Simulation summary

[DFT-r2SCAN] MnFe₂Co₃ in Cmmm, #65 (remark: doubtful: it includes the strain energy of another functional's geometry): formation energy = -0.24 eV per atom
[DFT-PBEsol] Pb₂TeO₅ in C2/c, #15 (remark: doubtful): formation energy = -1.23 eV per atom
[DFT-PBE] PtZnGe₂ in P3̄m1, #164: formation energy = -0.20 eV per atom
[DFT-PBE] Cd3P2 in Pn-3m: formation energy = 0.11 eV per atom; vs experiment: Cd3P2 (P42/nmc): formation enthalpy -27.4 kcal/mol, or -0.238 eV/atom (298 K)
[DFT-PBEsol] FeZnO2 in C2/m (remark: not the ground state): formation energy = -1.08 eV per atom
[PET-OMat-S (machine-learned potential)] CoCuSn₂ in Pmn2₁, #31: formation energy = 0.02 eV per atom
[DFT-PBEsol] NiTi₂ in Fm3̄m, #225: formation energy = 0.06 eV per atom; vs experiment: NiTi2 (Fd-3m): formation enthalpy -20 kcal/mol (298 K)
[DFT-PBE] ErTaO₄ (erbium tantalate) in I4̄m2, #119: formation energy = -3.11 eV per atom